{"formula": "Ru2Si", "sg": "P6_3/mmc, no. 194", "xc": "DFT-PBEsol", "density of states within about 0.2 eV of the Fermi level [states/eV per atom]": 1.314}
{"formula": "RuAl2", "sg": "Fddd, no. 70", "xc": "TASK", "computed smallest direct gap [eV]": 1.481}
{"formula": "V3Pt5", "sg": "P2/m", "case": "on the lattice of Mn3Pt5", "xc": "DFT-PBEsol", "computed band gap [eV]": 0.00}
{"formula": "ZrIrCo", "sg": "Imma, no. 74", "case": "(010) plane strained biaxially by -0.5%", "xc": "PET-OMat-S (machine-learned potential)", "energy relative to the unstrained cell [meV/atom]": 0.858, "mean in-plane stress, positive in tension [GPa]": -1.850}
{"formula": "Li3AgI4", "sg": "Amm2, no. 38", "xc": "rev-vdW-DF2", "hole mass (harmonic mean over directions) [m_e]": 0.841}
{"formula": "RuCo2CuAl4", "sg": "R-3m, no. 166", "xc": "DFT (LDA)", "computed band gap [eV]": 0.00}
{"formula": "W2VS5Te", "sg": "P3m1, no. 156", "xc": "DFT (LDA)", "net magnetic moment [μB/atom]": 0.00}
{"formula": "TaW2Ti4Cu2", "sg": "C2/m", "xc": "MACE-MPA-0 (machine-learned potential)", "remark": "without LO-TO splitting", "highest zone-center phonon frequency [cm-1]": 234}